DFT results

| Formula | Space group | System | Theory | Remark | Result |
|---|---|---|---|---|---|
| corundum (Al2O3) | - | defect pair of Al-site Zn and O-site C (Zn_{Al}–C_{O}), ground-state structure at each charge state q | DFT-r2SCAN | the supercell may bias an open shell's anisotropy; not checked against measurements | min eig(Pij), elastic dipole tensor, q = -1, EF − E_VBM = 0 (positive for expansion) 9.7 eV; intermediate principal value of the elastic dipole tensor (positive = expansive) for charge state -1, Fermi level at the VBM 15.4 eV; maximum principal elastic dipole, charge -1, EF − E_VBM = 0 (positive for expansion) 25.3 eV |
| monoclinic HfO2 | P21/c | Ba on Hf's site next to Si on Hf's site, in its lowest form at each charge | DD-r2SCAN | not checked against measurements | min eig(Pij), elastic dipole tensor, q = -2, EF − E_VBM = 0 (positive for expansion) 0.7 eV; intermediate principal value of the elastic dipole tensor (positive = expansive) for charge state -2, Fermi level at the VBM 12.7 eV; maximum principal elastic dipole, charge -2, EF − E_VBM = 0 (positive for expansion) 32.9 eV |